First-principles data

* MoVSSe3 (P3m1), P substituting for Se (site 1 of 3), under -1% of biaxial strain in the (0001) plane, 8.33% P: PBE+D3(BJ) density of states within about 0.4 eV of the Fermi level 0.466 states/eV per atom, spin polarisation near the Fermi level -20.51 %, net spin moment of the cell 3.237 μB, largest spin moment on one atom 0.756 μB
* orthorhombic TiNbCaSrO6 (Pmmm, no. 47): PBEsol density of states within about 0.4 eV of the Fermi level 0.202 states/eV per atom
* orthorhombic AlInMn (Fmmm, no. 69), Al-site Ge, 25% Ge-doped: PW91 density of states within about 0.4 eV of the Fermi level 0.628 states/eV per atom, spin polarisation near the Fermi level -5.34 %, net spin moment of the cell 6.715 μB, largest spin moment on one atom 1.860 μB
* hexagonal vanadium diboride, neutral vacancy on the B sublattice, cell size N_atoms = 24: r²SCAN density of states within about 0.4 eV of the Fermi level 0.356 states/eV per atom